Computed values

reaction AlH* → Al* + H* on Al-terminated θ-CuAl2(001) by harmonic transition-state theory on RPBE//rev-vdW-DF2 → log10 k_fwd (s⁻¹) at 200 °C 9.4, log10 k_fwd (s⁻¹) at 300 °C 10.1, log10 k_fwd (s⁻¹) at 400 °C 10.6, log10(k_rev/s⁻¹) at 300 °C, per site at unit coverages 9.5
Mo(110) with 10.7 × 10¹⁴ F atoms/cm² adsorbed onto its 0.5 ML (2×1) phase of threefold-hollow O, reaction 1/2 F2(g) → F(surface), 1.12 nm² surface cell by r2SCAN+rVV10 (remark: this method missed its lab check; a rebuilt layer, which a real surface needn't reach) → avg. reaction energy, zero to current coverage -3.72 eV, average reaction energy from 7.2 per nm² to this coverage -3.07 eV
monoclinic HfO2 (P21/c), interstitial H next to interstitial H, charge -1, spin 1/2, about Ci symmetry, nucleus: O with 3 Hf at 2.04 to 2.10 Å and 2 H at 2.10 to 2.30 Å, 2.1 Å from the atom with the most spin, mean of 2 alike by PBEsol on HSE06 geometries (remark: this charge is never the stable one) → ¹⁷O isotropic hyperfine coupling constant -4.03 MHz, anisotropic ¹⁷O hyperfine coupling constant b (A∥ = a + 2b) -1.39 MHz, electric quadrupole interaction constant eQV_zz/h of O-17 0.90 MHz, local spin population from Voronoi analysis 0.012 electrons
NiH(g) + e⁻ → Ni(g) + H⁻(g) by B2GP-PLYP-D3(BJ)//ωB97X-D3(BJ) (remark: not checked against measurements; the double hybrid and the other functionals disagree; spin-contaminated) → 0 K thermochemical threshold energy 1.43 eV
Si(100)-(2×1), with one H on each dimer atom, etch step Cl2(g) → Cl (held as an anion, near the surface but with no covalent bond to it) + Cl (on a further Si and a further Si), with the surface's Si-Si parted (the first reaction of Cl2 near the Si-Si back bond of (*Si)2SiCl2; once the site has reacted with 1 HCl), 1.18 nm² cell by rev-vdW-DF2//r2SCAN+rVV10 (remark: r2SCAN+rVV10 missed its lab check on barriers; a lower path may exist; another bond may react more easily) → activation energy from the adsorbed state 0.31 eV, transition state energy with respect to the separated reactants 0.02 eV, reverse activation energy 1.30 eV, overall activation energy, taken as the largest climb from any state to a later one 0.31 eV
polar orthorhombic (Pca21) Hf0.5Zr0.5O2 with Dy on 6.25% of the cation sites and compensating vacancies on 1.56% of the O sites, stress-free, one quasi-random Hf15Zr15Dy2O63 cell, single domain, axis 1 the long one and 3 along the polarization as counted from fluorite by r2SCAN+rVV10 (remark: not checked against measurements) → C11 374 GPa, C22 383 GPa, C33 377 GPa, C23 126 GPa, C13 116 GPa, C12 150 GPa
surface reaction CCHO_ads → CCO_ads + H_ads on single-crystal Ru(10-15) by r2SCAN+rVV10//rev-vdW-DF2 (remark: not checked against measurements) → reaction energy relative to isolated adsorbed species, without coadsorbate interactions 0.08 eV
gas-phase dissociative electron attachment e⁻ + InMe3(PH3) → InMe2(PH3)⁻ (as loosely held pieces) + CH3 by PBE0-D3(BJ)//ωB97X-D3(BJ) (remark: not checked against measurements) → 0 K thermochemical threshold energy 1.63 eV
La substituting for Al in amorphous Al2O3 sandwiched between Ru(0001) electrodes, mixed O/Ru site (3 O, 2 Ru), 2.8 Å from the electrode's outermost plane at interface 1, 10.5×10¹³ cm⁻² by HSE06 hybrid DFT (remark: one site in one model; the defect moves or rebonds away from this site; includes another atom's leaving its site; run without spin; a hybrid's energy for a metal is a doubtful reference; not checked against measurements) → formation energy at the electrode's Fermi level (against double hcp La and fcc Al) -0.52 eV
gas-phase reaction CH3CH(CH3)NCHCHNH → CH3CHNCHCHNH + CH3 by r2SCAN-D4//PBE0-D3(BJ) → molar reaction enthalpy at 298 K 252.1 kJ/mol
gas-phase dissociative ionization e⁻ + GeEtCl3 → GeEtCl2⁺ + Cl + 2 e⁻ by B2GP-PLYP-D3(BJ)//ωB97X-D3(BJ) (remark: not checked against measurements) → 0 K thermochemical threshold energy 11.50 eV
CH2CCH adsorbed on Ir(111) by rev-vdW-DF2 → adsorbate net charge from Bader charge analysis -0.32 e, work function change upon adsorption at one adsorbate per 1.03 nm² -0.55 eV, top harmonic vibrational frequency of the adsorbed species 3036 cm⁻¹
the gas-phase reaction AgCl(NH3) → AgCl + NH3 by a collision-limit estimate on CCSD(T)//PBE0-D3(BJ) (remark: not checked against measurements) → maximum possible log10 k∞ at 200 °C, k∞ in s⁻¹ 2.9, maximum possible log10 k∞ at 300 °C, k∞ in s⁻¹ 5.4, maximum possible log10 k∞ at 400 °C, k∞ in s⁻¹ 7.1
reaction C2* → 2 C* on Si-terminated IrSi(011) (axes b < a < c) by RPBE//rev-vdW-DF2 (remark: not checked against measurements) → reaction energy relative to isolated adsorbed species, without coadsorbate interactions 1.38 eV
a-Si3N4 with 4.3 NH2/nm² and 4.3 NH/nm², tetrakis(dimethylamido)hafnium adsorbed on a full inhibitor layer of pivalic acid (bound by tBuCOOH + NH2* → C5H9O2* + NH3; 3.4 per nm²), cell footprint 1.16 nm², gas pressure set to 10 Pa by transition-state theory on r2SCAN+rVV10 (remark: not checked against measurements; one patch of a glass that a learned potential made; the slab has a lower form; with estimated vibrations) → lg θeq for molecular adsorption at 250 °C, with no reactions considered -9.8
gas-phase reaction AsH2(OSiMe3) → AsH + SiMe3(OH) by PBE0-D3(BJ) → transition-state imaginary wavenumber (magnitude) 1545 cm⁻¹, transition-state As-H bond length (bond being broken) 1.662 Å, transition-state As-O bond length (bond being broken) 2.014 Å, transition-state O-H bond length (bond being formed) 1.256 Å